Simulation summary

We ran r2SCAN on a-InGaZnO4 (cooled at 3 K/ps) with interstitial H (charge 0, with H bonded to Zn at 1.69 Å, Ga at 2.10 Å, and 2.20 Å from the nearest O) (remark: a learned potential made the glass) and found that its q_Bader(H) is -0.14 e.